When Y4GeBiTe2 (space group P2/m) is calculated with hybrid DFT (HSE06), the N(E) within ~0.4 eV of E_F is 0.255 states/eV per atom, the G_VRH is 39.54 GPa, the Young's modulus (Voigt–Reuss–Hill average) is 97.99 GPa, the VRH Poisson's ratio is 0.239, the longitudinal sound speed in the polycrystalline material is 4.243 km/s and the polycrystalline transverse sound velocity is 2.484 km/s.

We ran DFT (r2SCAN) on a Fe atom occupying a Ru lattice site in BaGe2NiRu (space group I-4m2) (1 in 5) and found that its lattice constant a is 4.043 Å, its c-axis lattice parameter is 12.62 Å, its average of the 4 shortest interatomic distances from the doping site is 2.301 Å and its change in cell volume per atom is -0.971 %.

We ran hybrid DFT (HSE06) on N substituting for B in La3Pt9ZnB2 (space group P-3m1) (1 in 4) and found that its N(E) within ~0.4 eV of E_F is 0.175 states/eV per atom.

When a Hg atom occupying a Mg lattice site in Cu4La2MgSi3 (space group P-4m2) (1 in 4) is calculated with BEEF-vdW, the N(E) within ~0.4 eV of E_F is 0.448 states/eV per atom.

We ran r2SCAN+D3(BJ) on a neutral vacancy on the Te sublattice (site 3 of 5) in Hf3Se5Sn2Te5 (space group P1) (30-atom cell) and found that its N(E) within ~0.4 eV of E_F is 0.220 states/eV per atom.

We ran AM05 on a Si atom occupying an Al lattice site (next to 6 Ag and 4 Al) in Ag7Al5Y (space group C2) (1 in 10) (remark: doubtful: it includes the strain energy of another functional's geometry) and found that its energy of substitution is 0.49 eV.

When a Cl atom occupying a S lattice site in Hg2STe2Zn (space group I-4m2) (1 in 5) is calculated with PET-OMat-S (machine-learned potential), the energy of substitution is -0.83 eV.

When As substituting for Se in a sheet of Sn3S4Se2 (25% As) is calculated with PBEsol+D3 (remark: doubtful), the electron work function is 6.14 eV.